First-principles data

crystal	space group	case	method	result
CuHg2GaTe4	P-42m, No. 111	-	r²SCAN+rVV10	magnetic moment per atom 0.00 μ_B/atom
IrPTe	Pca21	-	r2SCAN	bulk modulus 164 GPa
Sc4Rh3Sb3	I-43d, No. 220	-	r2SCAN	magnetic moment per atom 0.00 μ_B/atom
Na2BaW2O8	R-3, No. 148	-	HSE06	calculated min. direct gap 6.85 eV; calculated band-gap energy (incl. SOC) 6.65 eV
MgGa2Te4	I-4, No. 82	-	r²SCAN+rVV10	formation energy per atom -0.57 eV atom⁻¹
Bi3InTe4	Pm, No. 6	-	r²SCAN+rVV10	mean atomic volume 33.9 Å³/atom
Li4YMgP3	R3m, No. 160	-	HSE06	n-type Fermi surface complexity factor Nv*K* from HSE06 4.6; HSE06 electron effective mass along the lightest direction 0.40 mₑ; maximum eigenvalue of the electron effective mass tensor at the HSE06 level 0.70 mₑ; smallest HSE06-calculated vertical energy difference between the electron band and the next band near the CB edge 0.95 eV; assured electron Fermi-surface complexity factor Nv*K* at the HSE06 level 4.6; assured DOS mass md* for electrons from HSE06 1.28 mₑ
Er3Fe2C3	Pnma	(100) surface	r2SCAN	surface energy σ 1.46 J/m²
BeP2	Pna21	-	HSE06	mean atomic volume 16.3 Å³/atom
Nd7ThB48	I4/mmm, No. 139	-	r2SCAN	modulus of elasticity in shear 122 GPa; Young's modulus (Y) 301 GPa
(10-1) Mg5Hf7Zr2N14 surface	C2/m, No. 12	-	r2SCAN	WF 2.09 eV
Be5Ga2N2S5	R3m, No. 160	-	r2SCAN	clamped-ion permittivity ε∞ computed with the r2SCAN functional 5.36
NaBeN	R3m, No. 160	-	vdW-DF3-opt2	mean atomic volume 10.7 Å³/atom
Hf2ZrB4N	R-3m	-	r2SCAN	ρ 10.00 g/cm3; formation energy ΔEcp relative to the most competing phases 47 meV per atom; cohesive energy Ec 7.24 eV atom⁻¹; density of states at the Fermi level 0.18 per eV per atom
TlZn3O4	I-42m, No. 121	-	r2SCAN	mean atomic volume 13.5 Å³/atom
copper(II) titanate	Imm2, No. 44	-	Meep, on r²SCAN+U with the gap of HSE06	polarization extinction ratio (PER) of the wire grid at 193 nm 27.2 dB; WGP transmittance at 193 nm 28 %
YCu4Si3	P4/mmm	-	r2SCAN	bulk modulus 127 GPa
FeCoSi2	P21, No. 4	-	r2SCAN	bulk modulus 234 GPa
BeSiSe3	Cm, No. 8	-	r2SCAN	formation energy per atom -0.59 eV atom⁻¹
MgAl2P2S	P63mc, No. 186	-	HSE06	formation energy per atom -0.98 eV atom⁻¹
(100) trifluorosulfonium tetrafluoroborate surface	I-42m, No. 121	-	r2SCAN	surface energy σ 0.03 J/m²
(110) Na4ScAs surface	I4/mmm, No. 139	-	r2SCAN	WF 2.89 eV
Pd3ZnAl2	Pmma, No. 51	-	r2SCAN	formation energy per atom -0.80 eV atom⁻¹
Zn3CoS4	P-43m, No. 215	-	r2SCAN	formation energy per atom -0.85 eV atom⁻¹
Ag2AlBO4	I-4, No. 82	-	r2SCAN	modulus of elasticity in shear 46 GPa; Young's modulus (Y) 127 GPa
CsGaTe2	C2/c, No. 15	-	r²SCAN+rVV10	bulk modulus 14 GPa
SnGeO4	Cmmm, No. 65	ISPIN = 1	r²SCAN+U	mean atomic volume 10.7 Å³/atom
Zr6PtPb2	P-62m, No. 189	-	r2SCAN	magnetic moment per atom 0.00 μ_B/atom
Mg3SnN	Pm-3m, No. 221	-	r2SCAN	median-to-maximum ratio of the plasma frequencies along the three principal axes 1; fraction of incident solar radiation absorbed by a flat surface 48 %; luminous transmittance in daylight (200 nm film) 0.00 %; Q_LSP (−ε′/ε″) at 555 nm 0.00; reflectivity at 555 nm 27 %; reflectance difference between polarizations at 555 nm 0 points
PaOs2	Fd-3m, No. 227	-	r2SCAN	mean atomic volume 17.9 Å³/atom
Sb2TeS2	R3m, No. 160	-	HSE06	calculated min. direct gap 1.05 eV
Y2ZrN3	C2/m, No. 12	-	r2SCAN	mean atomic volume 13.6 Å³/atom